Relaxed structures from a DFT study of Pt on Si's site near the interface of pseudomorphic Si0.75Ge0.25 on Si(001)

They can include metastable forms and reference structures, such as a clean host or a free molecule. Learned potentials proposed many of the starting structures, and made any amorphous part.

A periodic cell (Ge30PtSi209), relaxed in r2SCAN:
240
Lattice="12.174 0 0 0 12.174 0 0 0 32.9198" pbc="T T T"
Si 7.926 0.602 0.689
Si 11.572 1.861 0.691
Si 3.047 3.038 0.709
Si 6.69 4.291 0.691
Ge 10.355 5.485 0.715
Si 1.841 6.692 0.71
Si 5.479 7.927 0.707
Ge 9.131 9.138 0.716
Ge 0.639 10.314 0.691
Si 4.281 11.567 0.712
Ge 0.027 0.034 2.081
Si 3.677 1.221 2.071
Ge 7.327 2.449 2.079
Si 10.989 3.646 2.1
Si 2.425 4.859 2.058
Si 6.121 6.114 2.057
Si 9.768 7.318 2.123
Si 1.248 8.49 2.108
Si 4.871 9.742 2.085
Si 8.489 10.983 2.089
Ge 4.266 5.502 3.437
Si 7.928 6.718 3.437
Si 1.883 0.617 3.452
Si 5.487 1.804 3.452
Si 9.184 3.044 3.463
Si 0.626 4.286 3.456
Si 11.603 7.905 3.476
Si 3.057 9.146 3.468
Si 6.685 10.356 3.456
Ge 10.328 11.573 3.493
Si 6.101 0.008 4.826
Ge 8.557 4.886 4.848
Si 3.634 7.327 4.837
Si 7.319 8.526 4.789
Si 11.006 9.722 4.832
Si 2.482 10.992 4.819
Si 9.751 1.262 4.871
Ge 1.25 2.443 4.851
Ge 4.895 3.631 4.869
Si 0.035 6.089 4.853
Si 7.91 0.66 6.181
Si 11.58 1.826 6.237
Si 10.413 5.471 6.239
Si 1.853 6.692 6.228
Ge 5.5 7.898 6.199
Ge 9.165 9.092 6.194
Ge 0.654 10.377 6.234
Si 4.271 11.643 6.196
Si 3.063 3.056 6.279
Si 6.73 4.262 6.253
Si 0.037 0.051 7.639
Si 3.686 1.248 7.64
Si 7.32 2.436 7.596
Si 11.014 3.644 7.597
Si 2.47 4.883 7.618
Si 6.109 6.067 7.613
Si 9.763 7.259 7.605
Si 1.257 8.508 7.596
Ge 4.884 9.808 7.574
Ge 8.581 11.016 7.569
Si 9.183 2.985 8.915
Si 7.94 6.665 8.949
Si 6.724 10.44 8.911
Si 1.861 0.646 9.011
Si 5.508 1.899 9.004
Si 0.656 4.255 8.979
Si 4.298 5.465 8.991
Ge 11.598 7.914 8.999
Ge 3.055 9.146 9.031
Si 10.406 11.593 9.003
Si 8.575 4.794 10.235
Ge 7.332 8.605 10.244
Ge 6.129 0.048 10.371
Si 9.758 1.215 10.364
Si 1.297 2.479 10.385
Si 4.917 3.705 10.42
Si 0.115 6.069 10.358
Si 10.988 9.777 10.378
Si 2.393 10.99 10.391
Ge 3.722 7.263 10.451
Ge 10.382 5.463 11.629
Si 6.83 4.297 11.712
Si 9.127 9.206 11.682
Si 7.96 0.64 11.785
Ge 11.612 1.806 11.752
Si 3.079 3.125 11.802
Si 1.864 6.63 11.828
Si 5.619 7.934 11.758
Si 0.612 10.328 11.78
Ge 4.237 11.595 11.77
Si 7.017 6.378 12.84
Si 9.435 7.237 12.885
Si 7.347 2.482 13.122
Si 1.121 8.45 13.123
Si 8.502 10.956 13.14
Si 3.617 1.269 13.152
Ge 10.989 3.684 13.177
Ge 4.843 9.696 13.177
Si 0.002 12.124 13.167
Si 2.653 4.939 13.287
Ge 11.305 7.841 14.444
Si 1.833 0.551 14.516
Ge 5.467 1.92 14.525
Si 9.1 3.099 14.546
Si 0.718 4.276 14.493
Si 2.967 9.004 14.534
Si 10.323 11.543 14.514
Pt 4.633 5.606 14.557
Si 6.683 10.359 14.556
Si 6.893 6.368 15.119
Si 6.059 0.013 15.928
Ge 9.699 1.221 15.906
Ge 1.218 2.412 15.906
Ge 12.12 6.041 15.9
Si 10.868 9.715 15.889
Si 2.417 10.886 15.893
Si 4.887 3.781 15.991
Si 8.413 4.815 16.008
Si 3.69 7.227 15.96
Si 7.174 8.538 15.992
Si 0.558 10.313 17.237
Si 7.863 0.587 17.316
Si 11.542 1.819 17.306
Si 3.05 3.077 17.287
Si 10.271 5.453 17.303
Si 1.813 6.677 17.275
Si 9.07 9.092 17.283
Si 4.221 11.555 17.27
Si 6.679 4.173 17.438
Si 5.389 7.984 17.404
Si 3.638 1.219 18.634
Si 1.199 8.519 18.63
Si 12.144 12.144 18.628
Si 10.911 3.635 18.661
Si 2.395 4.867 18.667
Si 6.059 6.093 18.686
Si 9.704 7.289 18.66
Si 4.803 9.797 18.738
Si 8.482 10.925 18.652
Si 7.279 2.354 18.757
Si 1.797 0.601 19.989
Si 0.568 4.253 20.018
Si 4.227 5.477 20.029
Si 7.887 6.692 20.037
Si 11.547 7.9 19.998
Si 2.981 9.145 20.047
Si 6.67 10.354 20.049
Si 10.32 11.545 20.002
Si 5.431 1.784 20.063
Si 9.118 3.015 20.055
Si 9.731 1.188 21.393
Si 1.189 2.422 21.366
Si 4.838 3.644 21.385
Si 8.501 4.859 21.389
Si 12.149 6.083 21.376
Si 3.62 7.306 21.385
Si 7.281 8.518 21.394
Si 10.936 9.727 21.368
Si 2.392 10.971 21.394
Si 6.06 12.156 21.425
Si 11.553 1.811 22.746
Si 3.013 3.033 22.736
Si 6.672 4.252 22.741
Si 10.328 5.474 22.741
Si 1.798 6.692 22.741
Si 5.451 7.908 22.744
Si 9.115 9.126 22.741
Si 0.572 10.351 22.747
Si 7.9 0.602 22.756
Si 4.227 11.548 22.76
Si 3.632 1.214 24.103
Si 7.292 2.432 24.105
Si 10.944 3.647 24.097
Si 2.413 4.863 24.097
Si 6.068 6.081 24.099
Si 9.724 7.3 24.101
Si 1.197 8.521 24.099
Si 4.847 9.727 24.112
Si 8.511 10.95 24.109
Si 12.154 12.17 24.116
Si 1.812 0.605 25.467
Si 5.464 1.821 25.458
Si 9.12 3.042 25.461
Si 0.593 4.258 25.461
Si 4.243 5.471 25.455
Si 7.898 6.691 25.457
Si 11.549 7.912 25.461
Si 3.023 9.123 25.465
Si 6.681 10.341 25.461
Si 10.331 11.565 25.473
Si 9.729 1.221 26.827
Si 1.208 2.436 26.823
Si 4.86 3.649 26.815
Si 8.512 4.867 26.819
Si 12.164 6.086 26.82
Si 3.64 7.297 26.816
Si 7.297 8.517 26.818
Si 10.949 9.738 26.824
Si 2.428 10.955 26.822
Si 6.077 12.171 26.818
Si 7.901 0.609 28.18
Si 11.56 1.83 28.184
Si 3.039 3.043 28.178
Si 6.686 4.257 28.176
Si 10.338 5.475 28.178
Si 1.819 6.694 28.178
Si 5.471 7.907 28.17
Si 9.123 9.13 28.179
Si 0.605 10.348 28.179
Si 4.254 11.564 28.18
Si 0.004 0.003 29.536
Si 3.653 1.221 29.54
Si 7.297 2.434 29.54
Si 10.955 3.657 29.546
Si 2.436 4.872 29.535
Si 6.079 6.084 29.533
Si 9.733 7.302 29.534
Si 1.221 8.525 29.536
Si 4.873 9.734 29.529
Si 8.521 10.96 29.538
Si 1.83 0.611 30.898
Si 5.476 1.828 30.907
Si 9.125 3.043 30.898
Si 0.617 4.268 30.897
Si 4.258 5.481 30.901
Si 7.904 6.697 30.889
Si 11.565 7.911 30.883
Si 3.056 9.126 30.893
Si 6.694 10.349 30.892
Si 10.353 11.575 30.891
Si 8.504 4.872 32.243
Si 0.028 6.104 32.249
Si 7.284 8.518 32.247
Si 10.96 9.739 32.225
Si 2.481 10.963 32.242
Si 9.749 1.223 32.261
Si 1.227 2.442 32.256
Si 4.865 3.658 32.266
Si 3.658 7.307 32.268
Si 6.096 12.172 32.26

A periodic cell (Ge30PtSi209, charge +1, net moment 1 μB), relaxed in HSE06:
240
Lattice="12.174 0 0 0 12.174 0 0 0 32.9198" pbc="T T T"
Si 7.917 0.598 0.682
Si 11.566 1.854 0.687
Si 3.04 3.03 0.707
Si 6.681 4.287 0.685
Ge 10.345 5.473 0.711
Si 1.832 6.682 0.705
Si 5.471 7.925 0.703
Ge 9.123 9.133 0.709
Ge 0.633 10.305 0.685
Si 4.273 11.563 0.711
Ge 0.017 0.024 2.08
Si 3.664 1.213 2.075
Ge 7.314 2.443 2.078
Si 10.973 3.63 2.101
Si 2.409 4.847 2.056
Si 6.11 6.109 2.05
Si 9.755 7.309 2.116
Si 1.234 8.476 2.104
Si 4.859 9.737 2.083
Si 8.473 10.978 2.082
Ge 4.252 5.494 3.433
Si 7.916 6.709 3.432
Si 1.87 0.606 3.459
Si 5.474 1.793 3.456
Si 9.169 3.025 3.473
Si 0.607 4.272 3.454
Si 11.585 7.891 3.471
Si 3.043 9.132 3.46
Si 6.673 10.351 3.455
Ge 10.309 11.567 3.489
Si 6.095 0 4.833
Ge 8.538 4.876 4.847
Si 0.009 6.074 4.85
Si 3.614 7.317 4.835
Si 7.301 8.515 4.784
Si 10.977 9.707 4.82
Si 2.471 10.971 4.817
Si 9.727 1.24 4.89
Ge 1.215 2.429 4.862
Ge 4.874 3.622 4.872
Si 7.895 0.635 6.216
Si 10.39 5.459 6.246
Si 1.825 6.679 6.218
Ge 5.486 7.88 6.198
Ge 9.142 9.076 6.198
Ge 0.622 10.367 6.215
Si 4.266 11.613 6.189
Si 11.543 1.818 6.265
Si 3.034 3.043 6.279
Si 6.715 4.245 6.257
Si 0.002 0.023 7.643
Si 3.659 1.216 7.611
Si 7.314 2.432 7.612
Si 10.968 3.644 7.628
Si 2.433 4.873 7.614
Si 6.088 6.046 7.615
Si 9.733 7.242 7.613
Si 1.21 8.496 7.573
Ge 4.889 9.786 7.589
Ge 8.55 10.973 7.612
Si 1.842 0.62 8.985
Si 5.486 1.837 8.962
Si 9.141 3.015 8.984
Si 0.62 4.261 8.994
Si 4.268 5.438 8.973
Si 7.913 6.641 8.965
Ge 11.563 7.915 9.004
Ge 3.006 9.153 8.983
Si 6.714 10.356 8.995
Si 10.384 11.57 9.032
Si 1.253 2.446 10.345
Si 8.514 4.835 10.329
Ge 6.123 0.023 10.38
Si 9.739 1.211 10.373
Si 4.878 3.63 10.35
Si 0.033 6.065 10.381
Ge 3.661 7.271 10.377
Ge 7.33 8.498 10.364
Si 10.957 9.754 10.419
Si 2.377 10.982 10.378
Si 3.068 3.03 11.731
Si 6.707 4.23 11.707
Ge 10.327 5.507 11.738
Si 7.956 0.63 11.793
Ge 11.607 1.791 11.75
Si 1.831 6.677 11.783
Si 5.486 7.879 11.772
Si 9.132 9.159 11.785
Si 0.613 10.331 11.778
Ge 4.226 11.57 11.767
Si 7.344 2.47 13.126
Si 2.522 4.856 13.105
Si 6.067 6.024 13.076
Si 9.662 7.325 13.139
Si 1.231 8.503 13.133
Si 3.617 1.239 13.152
Ge 11.003 3.669 13.176
Ge 4.876 9.698 13.191
Si 8.527 10.973 13.158
Si 0.017 12.124 13.169
Si 1.841 0.548 14.523
Ge 5.467 1.9 14.521
Si 9.119 3.089 14.543
Si 0.725 4.269 14.538
Pt 4.279 5.523 14.533
Si 7.841 6.694 14.533
Ge 11.531 7.932 14.517
Si 10.353 11.555 14.522
Si 3.029 9.039 14.56
Si 6.719 10.382 14.553
Si 6.072 0.015 15.929
Ge 9.719 1.226 15.912
Ge 1.24 2.399 15.925
Si 8.504 4.898 15.908
Ge 0.025 6.069 15.936
Si 7.292 8.537 15.905
Si 10.938 9.768 15.927
Si 2.439 10.906 15.911
Si 4.838 3.748 15.965
Si 3.652 7.252 16.011
Si 7.874 0.608 17.306
Si 11.554 1.832 17.32
Si 3.053 3.065 17.33
Si 6.7 4.306 17.298
Si 10.32 5.469 17.298
Si 5.497 7.93 17.306
Si 9.118 9.131 17.279
Si 0.601 10.354 17.28
Si 4.248 11.561 17.273
Si 1.829 6.701 17.365
Si 9.734 7.311 18.647
Si 12.171 0 18.655
Si 3.662 1.21 18.657
Si 7.286 2.444 18.651
Si 10.942 3.658 18.665
Si 2.43 4.871 18.7
Si 6.09 6.109 18.676
Si 1.205 8.552 18.676
Si 4.862 9.757 18.661
Si 8.507 10.953 18.651
Si 1.821 0.617 20.012
Si 5.475 1.832 20.022
Si 9.116 3.049 20.017
Si 0.59 4.265 20.034
Si 4.265 5.487 20.035
Si 7.92 6.708 20.027
Si 11.552 7.919 20.02
Si 3.04 9.144 20.023
Si 6.692 10.352 20.022
Si 10.339 11.564 20.008
Si 6.087 0.006 21.381
Si 9.73 1.216 21.371
Si 1.209 2.436 21.38
Si 4.868 3.656 21.385
Si 8.518 4.874 21.38
Si 12.165 6.097 21.383
Si 3.648 7.316 21.384
Si 7.3 8.53 21.384
Si 10.945 9.746 21.378
Si 2.434 10.97 21.38
Si 7.912 0.61 22.739
Si 11.556 1.827 22.734
Si 3.037 3.049 22.737
Si 6.695 4.264 22.741
Si 10.343 5.482 22.741
Si 1.821 6.704 22.738
Si 5.475 7.919 22.741
Si 9.125 9.137 22.744
Si 0.602 10.355 22.733
Si 4.259 11.574 22.738
Si 12.167 0.004 24.096
Si 3.648 1.225 24.097
Si 7.304 2.437 24.097
Si 10.953 3.654 24.096
Si 2.43 4.876 24.095
Si 6.084 6.091 24.098
Si 9.734 7.308 24.098
Si 1.212 8.53 24.096
Si 4.867 9.747 24.097
Si 8.518 10.962 24.103
Si 1.821 0.615 25.453
Si 5.476 1.829 25.454
Si 9.129 3.044 25.456
Si 0.606 4.265 25.455
Si 4.257 5.481 25.453
Si 7.91 6.697 25.457
Si 11.562 7.917 25.455
Si 3.04 9.137 25.452
Si 6.691 10.351 25.458
Si 10.345 11.569 25.46
Si 6.082 0.003 26.815
Si 9.738 1.221 26.82
Si 1.216 2.441 26.815
Si 4.868 3.655 26.811
Si 8.518 4.869 26.815
Si 12.171 6.09 26.814
Si 3.649 7.309 26.808
Si 7.304 8.524 26.814
Si 10.955 9.742 26.816
Si 2.432 10.963 26.812
Si 7.908 0.61 28.173
Si 11.567 1.832 28.177
Si 3.045 3.047 28.172
Si 6.691 4.259 28.173
Si 10.344 5.476 28.172
Si 1.826 6.7 28.169
Si 5.476 7.911 28.166
Si 9.129 9.134 28.174
Si 0.61 10.351 28.171
Si 4.256 11.569 28.174
Si 0.006 0.003 29.529
Si 3.652 1.223 29.535
Si 7.298 2.433 29.535
Si 10.956 3.655 29.54
Si 2.437 4.875 29.528
Si 6.078 6.085 29.528
Si 9.733 7.302 29.526
Si 1.221 8.526 29.529
Si 4.872 9.736 29.522
Si 8.52 10.961 29.533
Si 1.829 0.61 30.893
Si 5.474 1.827 30.901
Si 9.124 3.04 30.891
Si 0.617 4.265 30.89
Si 4.256 5.48 30.897
Si 7.902 6.696 30.882
Si 11.564 7.907 30.875
Si 3.055 9.125 30.887
Si 6.691 10.349 30.887
Si 10.352 11.574 30.884
Si 8.495 4.867 32.235
Si 0.021 6.098 32.242
Si 7.275 8.515 32.239
Si 10.954 9.735 32.216
Si 2.477 10.96 32.237
Si 9.744 1.218 32.256
Si 1.222 2.438 32.252
Si 4.857 3.654 32.262
Si 3.651 7.304 32.264
Si 6.088 12.17 32.255

A periodic cell (Ge30PtSi209), relaxed in HSE06:
240
Lattice="12.174 0 0 0 12.174 0 0 0 32.9198" pbc="T T T"
Si 7.915 0.598 0.679
Si 11.565 1.854 0.684
Si 3.039 3.03 0.706
Si 6.679 4.287 0.684
Ge 10.344 5.472 0.707
Si 1.83 6.681 0.703
Si 5.469 7.924 0.701
Ge 9.121 9.133 0.706
Ge 0.631 10.304 0.683
Si 4.271 11.563 0.708
Si 6.106 6.108 2.048
Ge 0.015 0.023 2.076
Si 3.663 1.212 2.072
Ge 7.312 2.443 2.075
Si 10.972 3.631 2.098
Si 2.407 4.846 2.055
Si 9.751 7.306 2.112
Si 1.231 8.474 2.101
Si 4.856 9.736 2.08
Si 8.47 10.977 2.077
Ge 4.25 5.493 3.433
Si 7.912 6.709 3.429
Si 6.669 10.35 3.45
Si 1.868 0.605 3.455
Si 5.472 1.793 3.453
Si 9.168 3.026 3.468
Si 0.605 4.271 3.452
Si 11.581 7.888 3.466
Si 3.039 9.13 3.457
Ge 10.306 11.565 3.482
Si 6.093 -0.001 4.827
Ge 8.535 4.875 4.843
Si 0.006 6.073 4.846
Si 3.611 7.316 4.835
Si 7.295 8.516 4.778
Si 10.971 9.704 4.812
Si 2.466 10.969 4.811
Si 9.726 1.24 4.881
Ge 1.213 2.426 4.858
Ge 4.871 3.62 4.872
Si 7.896 0.635 6.208
Si 10.386 5.459 6.24
Si 1.821 6.679 6.216
Ge 5.483 7.88 6.196
Ge 9.135 9.08 6.191
Ge 0.614 10.363 6.205
Si 4.263 11.611 6.18
Si 11.54 1.813 6.259
Si 3.03 3.041 6.277
Si 6.713 4.244 6.256
Si 12.168 0.013 7.636
Si 3.655 1.209 7.604
Si 7.314 2.426 7.606
Si 10.964 3.639 7.617
Si 2.427 4.872 7.611
Si 6.086 6.045 7.613
Si 9.725 7.246 7.601
Si 1.203 8.499 7.568
Ge 4.887 9.79 7.585
Ge 8.549 10.977 7.609
Si 1.831 0.608 8.971
Si 5.484 1.827 8.951
Si 9.142 3.012 8.977
Si 0.609 4.259 8.985
Si 4.263 5.436 8.967
Si 7.914 6.642 8.959
Ge 11.549 7.919 8.991
Ge 3.002 9.158 8.976
Si 6.716 10.36 8.989
Si 10.38 11.569 9.037
Si 1.242 2.431 10.322
Si 4.876 3.618 10.332
Si 8.512 4.83 10.32
Ge 6.118 0.019 10.383
Si 9.733 1.212 10.38
Si 0.015 6.072 10.363
Ge 3.655 7.278 10.363
Ge 7.328 8.504 10.352
Si 10.957 9.75 10.426
Si 2.378 10.983 10.381
Si 3.051 3.016 11.69
Si 6.703 4.234 11.684
Ge 10.321 5.505 11.736
Si 1.813 6.669 11.747
Si 5.492 7.877 11.747
Si 7.946 0.636 11.801
Ge 11.606 1.792 11.752
Si 9.127 9.154 11.787
Si 0.62 10.32 11.786
Ge 4.223 11.569 11.782
Si 2.58 4.868 13.027
Si 5.989 6 13.037
Si 7.331 2.485 13.128
Si 9.636 7.313 13.148
Si 1.241 8.482 13.135
Si 3.622 1.257 13.152
Ge 11.027 3.68 13.185
Ge 4.87 9.678 13.192
Si 8.52 10.972 13.16
Si 0.023 12.122 13.171
Si 1.852 0.543 14.525
Ge 5.448 1.963 14.547
Si 9.122 3.099 14.537
Si 0.787 4.284 14.509
Pt 4.25 5.525 14.534
Si 7.781 6.675 14.512
Ge 11.526 7.919 14.511
Si 10.353 11.554 14.521
Si 3.045 8.979 14.584
Si 6.708 10.386 14.558
Si 6.062 0.04 15.919
Ge 9.72 1.232 15.908
Ge 1.261 2.412 15.919
Si 8.49 4.903 15.907
Ge 0.049 6.062 15.932
Si 7.277 8.528 15.904
Si 10.939 9.762 15.924
Si 2.451 10.882 15.902
Si 4.826 3.821 16.023
Si 3.686 7.196 16.073
Si 7.873 0.611 17.302
Si 11.566 1.841 17.308
Si 6.708 4.296 17.33
Si 10.326 5.47 17.282
Si 5.497 7.946 17.343
Si 9.113 9.124 17.27
Si 0.605 10.351 17.277
Si 4.25 11.562 17.275
Si 3.062 3.061 17.357
Si 1.831 6.712 17.392
Si 0.002 0.004 18.647
Si 9.74 7.309 18.642
Si 8.506 10.952 18.644
Si 3.658 1.203 18.668
Si 7.299 2.44 18.667
Si 10.942 3.66 18.66
Si 2.423 4.87 18.715
Si 6.103 6.113 18.692
Si 1.199 8.556 18.689
Si 4.872 9.772 18.679
Si 1.82 0.611 20.02
Si 5.478 1.827 20.027
Si 9.126 3.043 20.026
Si 0.584 4.265 20.041
Si 4.267 5.489 20.04
Si 7.931 6.71 20.035
Si 11.548 7.926 20.027
Si 3.042 9.151 20.029
Si 6.699 10.364 20.034
Si 10.341 11.566 20
Si 6.093 0.012 21.393
Si 9.739 1.213 21.375
Si 1.208 2.434 21.383
Si 4.87 3.655 21.387
Si 8.525 4.873 21.385
Si 12.162 6.1 21.387
Si 3.649 7.319 21.385
Si 7.306 8.534 21.388
Si 10.941 9.752 21.381
Si 2.431 10.968 21.39
Si 7.919 0.615 22.747
Si 11.56 1.823 22.741
Si 3.037 3.049 22.737
Si 6.697 4.264 22.742
Si 10.345 5.483 22.748
Si 1.821 6.705 22.739
Si 5.478 7.922 22.741
Si 0.6 10.354 22.738
Si 4.261 11.576 22.743
Si 9.125 9.143 22.75
Si 12.169 0.002 24.103
Si 3.649 1.226 24.099
Si 7.308 2.441 24.102
Si 10.955 3.653 24.1
Si 2.43 4.876 24.095
Si 6.085 6.092 24.097
Si 9.735 7.311 24.102
Si 1.211 8.529 24.098
Si 4.868 9.747 24.099
Si 8.519 10.965 24.11
Si 1.824 0.614 25.457
Si 5.478 1.83 25.455
Si 9.131 3.046 25.461
Si 0.608 4.265 25.456
Si 4.258 5.482 25.452
Si 7.91 6.699 25.458
Si 11.561 7.917 25.459
Si 3.04 9.137 25.453
Si 6.691 10.353 25.461
Si 10.346 11.57 25.466
Si 6.082 0.005 26.816
Si 9.738 1.223 26.823
Si 1.217 2.441 26.816
Si 4.868 3.656 26.811
Si 8.518 4.871 26.817
Si 12.171 6.089 26.816
Si 3.649 7.309 26.808
Si 7.303 8.524 26.815
Si 10.955 9.742 26.819
Si 2.434 10.962 26.813
Si 7.907 0.611 28.174
Si 11.567 1.833 28.178
Si 3.045 3.048 28.172
Si 6.691 4.26 28.173
Si 10.344 5.477 28.173
Si 1.826 6.7 28.169
Si 5.476 7.911 28.166
Si 9.128 9.133 28.175
Si 0.611 10.351 28.172
Si 4.257 11.569 28.175
Si 0.005 0.003 29.529
Si 3.651 1.223 29.534
Si 7.297 2.433 29.534
Si 10.956 3.656 29.54
Si 2.437 4.875 29.527
Si 6.077 6.085 29.527
Si 9.732 7.302 29.527
Si 1.221 8.526 29.529
Si 4.871 9.736 29.522
Si 8.519 10.961 29.533
Si 1.828 0.61 30.892
Si 5.473 1.828 30.901
Si 9.123 3.039 30.89
Si 0.617 4.266 30.889
Si 4.255 5.48 30.896
Si 7.901 6.696 30.881
Si 11.564 7.908 30.875
Si 3.054 9.124 30.887
Si 6.69 10.349 30.886
Si 10.351 11.574 30.883
Si 8.493 4.866 32.233
Si 0.02 6.097 32.241
Si 7.273 8.514 32.237
Si 10.953 9.734 32.214
Si 2.476 10.96 32.235
Si 9.743 1.218 32.254
Si 1.221 2.438 32.25
Si 4.856 3.654 32.26
Si 3.649 7.303 32.263
Si 6.086 12.17 32.253
